DFT results

| Formula | Space group | Method | Result |
|---|---|---|---|
| PdRhCo₂ | P4/mmm | DFT (r2SCAN) | states at the Fermi level per eV per atom of its element (Co 3d) 0.85; states at the Fermi level per eV per atom of its element (Rh 4d) 0.51; states at the Fermi level per eV per atom of its element (Pd 4d) 0.35 |
| AlIn₃Mg₆ | P3̄m1 | DFT (r2SCAN) | states at the Fermi level per eV per atom of its element (In 5s) 0.11; states at the Fermi level per eV per atom of its element (In 5p) 0.39; states at the Fermi level per eV per atom of its element (Al 3p) 0.41 |
| Ni2AuTe3 | P-3m1 | DFT (r2SCAN) | states at the Fermi level per eV per atom of its element (Ni 3d) 0.31; states at the Fermi level per eV per atom of its element (Au 5d) 0.13; states at the Fermi level per eV per atom of its element (Te 5s) 0.015; states at the Fermi level per eV per atom of its element (Te 5p) 0.32 |
| MnAg₂Cs₃Br₉ | P3̄m1 | r2SCAN+U+rVV10 | states at the Fermi level per eV per atom of its element (Ag 4d) 0.52; states at the Fermi level per eV per atom of its element (Mn 3d) 0.12; states at the Fermi level per eV per atom of its element (Br 4p) 0.31 |